First-principles data

Task: estimate the transition-state theory on r²SCAN+rVV10 (no better than guessing on published processes) result for the initial uptake of WF6 with no inhibitor on clean W(110) vs. SiOCH modelled as methylated a-SiO₂ with 2.8 Si-CH₃/nm² and 1.4 OH/nm² (precursor at 10 Pa) (remark: this method missed its lab check on sticking probabilities; first steps on ideal surfaces, not a film's selectivity; one patch of a glass that a learned potential made; the slab may have a lower form; this approach missed its lab check on selectivity).
Answer: log10 of the uptake rate ratio of W(110) to SiOCH at 250 °C 7.7, log10 of the uptake rate ratio of W(110) to SiOCH at 400 °C 6.9 and log10 of the uptake rate ratio of W(110) to SiOCH at 550 °C 6.4